First-principles data

DFT-PBE predicts that the (11-20) surface of α-Ti [P63/mmc] (7.3 Å film) has a WF of 3.20 eV. Experiment gives Ti (P63/mmc) a work function of 4.3 eV.